## SiO₂/4H-SiC(1-100), Si dangling bond (backed by three C) with added H (charge +1; spin moment 1 μB; 0.5 Å into the amorphous SiO2 from the interface; nearest its centre are H at 0.7 Å, Si at 0.7 Å and O at 2.0 Å) in a stack
PBEsol on HSE06 geometries results
remark: atoms' shifts narrowly missed their lab check; one small model of the interface; the defect has rebonded away from its first site
defect-induced Si 2p BE shift in the initial-state approximation (one atom, 0.7 Å from the defect center): 1.71 eV
defect-induced O 1s BE shift in the initial-state approximation (one atom, 2.0 Å from the defect center): 3.27 eV
defect-induced initial-state C 1s binding-energy shift for one atom 2.2 Å from the defect center (lower-valued of 2 site types at that distance): 0.74 eV
initial-state ΔBE(C 1s) due to the defect (single atom, higher ΔBE of 2 site types 2.2 Å from defect center): 0.87 eV
defect-induced O 1s BE shift in the initial-state approximation (one atom, 2.8 Å from the defect center): 0.50 eV
defect-induced initial-state Si 2p binding-energy shift averaged over 2 atoms 2.9 Å from the defect center: 0.58 eV